Calculated properties

According to GGA-PBEsol, the (112̄0) face of AuGaPAs (space group No. 160) (7.8 Å thin film) has an ionization potential of 4.72 eV.